Simulation summary

Task: estimate the RPBE ΔSCF on r2SCAN+rVV10 geometries result for a surface Rh atom (bonded to 9 Rh, and to C of the adsorbate; 0.1 Å above the adsorbate-free surface's top heavy atom) beside the adsorbed product of the step SiMe3* → SiMe2* + Me* (earlier: SiMe3(NMe2) dissociates at its bond to NMe2) on bare Rh(111) (coverage 1.01 per nm²) (remark: its lab check passed, but had no case like this; the product may have lower forms).
Answer: Rh 3d5/2 binding energy (referenced to the Fermi level, calibrated to one measured line) 307.09 eV and Rh 3d5/2 core-level shift with respect to the substrate line -0.13 eV